Mo2ZnCdN4(0001) surface in P-3m1, #164 | r2SCAN | surface energy σ 0.75 J m⁻²
SnCa4Te5 in P-3m1, #164 | r2SCAN | incompressibility 40 GPa
rock-salt MgSe in Fm-3m | r²SCAN with independent particles and G0W0's gap, at 589 nm | Δn at 589 nm (for hν < direct Eg) 0.000 | index of refraction at λ = 589 nm (if hν is below the direct bandgap) 2.41
Nb4N5 in I4/m, #87 | r2SCAN | E_form -1.24 eV per atom